Within DD-RSH-CAM, S substituting for Te in zinc-blende CdTe (F-43m) is found to have an only stable charge state of 0.00 e.
the gas-phase dissociative ionization e⁻ + LaCp2Br → LaCpBr⁺ + Cp + 2 e⁻ was studied in r2SCAN-D4//ωB97X-D3(BJ) (remark: not checked against measurements), where its Eth (thermochemical, 0 K) equals 9.39 eV.